Computed values

Within DD-RSH-CAM with spin-orbit coupling, K2NiF4-type Sr₂HfO₄ is found to have a calculated DD-RSH-CAM minimum direct gap minus fundamental gap of 0.21 eV. Within DD-RSH-CAM with spin-orbit coupling, NaLiHgS₂ (P3m1, #156) is found to have a calculated DD-RSH-CAM minimum direct gap minus fundamental gap of 0.00 eV. Within DD-RSH-CAM with spin-orbit coupling, magnesium selenide (P4₃32, #212) is found to have a calculated DD-RSH-CAM minimum direct gap minus fundamental gap of 0.00 eV. Within DD-RSH-CAM with spin-orbit coupling, chalcopyrite zinc silicon diphosphide (I4̄2d, #122) is found to have a calculated DD-RSH-CAM minimum direct gap minus fundamental gap of 0.00 eV. Within DD-RSH-CAM with spin-orbit coupling, 3R-indium(II) selenide is found to have a calculated DD-RSH-CAM minimum direct gap minus fundamental gap of 0.00 eV. BiMg₂AlS₅ (P3m1, #156) was studied in DD-RSH-CAM with spin-orbit coupling, where its calculated DD-RSH-CAM minimum direct gap minus fundamental gap equals 0.15 eV. TlAlO₂ (P2₁3, #198) was studied in DD-RSH-CAM with spin-orbit coupling, where its calculated DD-RSH-CAM minimum direct gap minus fundamental gap equals 0.14 eV. Within DD-RSH-CAM with spin-orbit coupling, ordered Na₀.₅Li₀.₅AlSe₂ (I4̄, #82) is found to have a calculated DD-RSH-CAM minimum direct gap minus fundamental gap of 0.00 eV. CsAcSiS4 (P212121) was studied in DD-RSH-CAM with spin-orbit coupling, where its calculated DD-RSH-CAM minimum direct gap minus fundamental gap equals 0.01 eV. Within DD-RSH-CAM with spin-orbit coupling, SrCa₂F₆ (P3̄m1, #164) is found to have a calculated DD-RSH-CAM minimum direct gap minus fundamental gap of 0.18 eV. Within DD-RSH-CAM with spin-orbit coupling, BiCdS₂Cl (Pnma, #62) is found to have a calculated DD-RSH-CAM minimum direct gap minus fundamental gap of 0.00 eV. CsZnSb (P6₃/mmc, #194) was studied in DD-RSH-CAM with spin-orbit coupling, where its calculated DD-RSH-CAM minimum direct gap minus fundamental gap equals 0.17 eV. Within DD-RSH-CAM with spin-orbit coupling, Ca₂PbCl₆ (P6̄2m, #189) is found to have a calculated DD-RSH-CAM minimum direct gap minus fundamental gap of 0.51 eV. KClO₄·H₂O (P1, #1) was studied in DD-RSH-CAM, where its calculated DD-RSH-CAM minimum direct gap minus fundamental gap equals 0.29 eV. NaN3 (C2/m) was studied in DD-RSH-CAM, where its calculated DD-RSH-CAM minimum direct gap minus fundamental gap equals 0.50 eV. Mg2AlTaO6 (R3) was studied in DD-RSH-CAM with spin-orbit coupling, where its calculated DD-RSH-CAM minimum direct gap minus fundamental gap equals 0.01 eV. Within DD-RSH-CAM with spin-orbit coupling, Ca2SeI2 (R-3m) is found to have a calculated DD-RSH-CAM minimum direct gap minus fundamental gap of 0.74 eV. Cs₂LiAcBr₆ (Fm3̄m, #225) was studied in DD-RSH-CAM with spin-orbit coupling, where its calculated DD-RSH-CAM minimum direct gap minus fundamental gap equals 0.00 eV. Within DD-RSH-CAM, Li₃Al₂H₈(BH₄) (Pnma, #62) is found to have a calculated DD-RSH-CAM minimum direct gap minus fundamental gap of 0.06 eV. Within DD-RSH-CAM with spin-orbit coupling, Sr2AsI (R-3m) is found to have a calculated DD-RSH-CAM minimum direct gap minus fundamental gap of 0.23 eV. KTl₃Cl₄ (Im3̄m, #229) was studied in DD-RSH-CAM with spin-orbit coupling, where its calculated DD-RSH-CAM minimum direct gap minus fundamental gap equals 0.00 eV. Within DD-RSH-CAM, K4BeP2 (R-3m) is found to have a calculated DD-RSH-CAM minimum direct gap minus fundamental gap of 0.04 eV. Within DD-RSH-CAM with spin-orbit coupling, defect chalcopyrite HgIn₂Te₄ is found to have a calculated DD-RSH-CAM minimum direct gap minus fundamental gap of 0.00 eV. Within DD-RSH-CAM with spin-orbit coupling, La₃SbTe₃ (R3c, #161) is found to have a calculated DD-RSH-CAM minimum direct gap minus fundamental gap of 0.00 eV. Within DD-RSH-CAM with spin-orbit coupling, MgSnN2 (Pna21) is found to have a calculated DD-RSH-CAM minimum direct gap minus fundamental gap of 0.00 eV. Within DD-RSH-CAM with spin-orbit coupling, NaGe₂Cl₅ (C2, #5) is found to have a calculated DD-RSH-CAM minimum direct gap minus fundamental gap of 0.45 eV. Within DD-RSH-CAM with spin-orbit coupling, Hg3Ga4Se9 (C2) is found to have a calculated DD-RSH-CAM minimum direct gap minus fundamental gap of 0.00 eV. Pb₂InBr₅ (I4/mcm, #140) was studied in DD-RSH-CAM with spin-orbit coupling, where its calculated DD-RSH-CAM minimum direct gap minus fundamental gap equals 0.07 eV. CaIn₂P₂ (P6₃/mmc, #194) was studied in DD-RSH-CAM with spin-orbit coupling, where its calculated DD-RSH-CAM minimum direct gap minus fundamental gap equals 0.18 eV. Within DD-RSH-CAM with spin-orbit coupling, CsB₂F₇ (P1, #1) is found to have a calculated DD-RSH-CAM minimum direct gap minus fundamental gap of 0.00 eV. Within DD-RSH-CAM with spin-orbit coupling, Na2TeI6 (R-3) is found to have a calculated DD-RSH-CAM minimum direct gap minus fundamental gap of 0.12 eV. Within DD-RSH-CAM with spin-orbit coupling, Ba₂AsI (R3̄m, #166) is found to have a calculated DD-RSH-CAM minimum direct gap minus fundamental gap of 0.00 eV.